First-principles data

r2SCAN+D4 gives NbI₃ in P6₃/mcm a highest magnetic moment on any atom of 1.15 Bohr magnetons and a saturation magnetization of 0.00 T. r²SCAN gives LaCo₄B₄ in P4₂/n a highest magnetic moment on any atom of 0.81 Bohr magnetons, a saturation magnetization of 0.36 T, an absolute value of the spin polarization at EF of 91 % and an energy of the lowest non-ferromagnetic order relative to the ferromagnetic state of 18 meV per magnetic atom. r2SCAN+rVV10 gives Zr₂Pb₂C in P-3m1 (remark: the magnetic order is undecided) a highest magnetic moment on any atom of 0.04 Bohr magnetons, a saturation magnetization of 0.04 T, an absolute value of the spin polarization at EF of 38 % and an energy of the lowest non-ferromagnetic order relative to the ferromagnetic state of 2 meV per magnetic atom. r2SCAN+rVV10 gives MnSe in P4/nmm a highest magnetic moment on any atom of 4.09 Bohr magnetons, a saturation magnetization of 0.00 T and an energy of the lowest non-ferromagnetic order relative to the ferromagnetic state of -348.4 meV per magnetic atom.